DFT results

Calculations on the (10-10) face of Dy2Mn12P7 (P-6) with RPBE yield an adsorption energy of N by RPBE of -1.21 eV.